DFT results

surface-hydroxylated m-HfO2(-111) (2.3 OH_t and 2.3 OH_br per nm²), surface Hf atom (bonded to 6 O, and to O of the adsorbate; 1.6 Å below the adsorbate-free surface's top heavy atom; one of 3 alike) beside intact adsorbed Co(CO)3(NO), coverage 0.76 per nm² by PBEsol ΔSCF on r2SCAN+rVV10 geometries (remark: its lab check passed, but had no case like this; its calibration, in a metal, may not carry over; a bond of the surface opens; less sure for a transition metal in a compound) -> binding energy Eb of the hafnium 4f7/2 level with respect to the vacuum level of the surface without adsorbates (calibrated to one measured line) 21.12 eV